r2SCAN+U+rVV10 run on monoclinic F11LiOV3 (space group P21) finished: mean Bader charge (Li) = 0.92 e, mean Bader charge (V) = 2.40 e, mean Bader charge (O) = -0.94 e, mean Bader charge (F) = -0.65 e
r²SCAN run on tetragonal La3NbPd12 (space group P4/mmm) finished: shear modulus = 56.2 GPa, Young's modulus = 148 GPa, Poisson ratio = 0.32, density = 10.5 g/cm³, hydrostatic bulk modulus = 134 GPa, universal anisotropy index = 0.03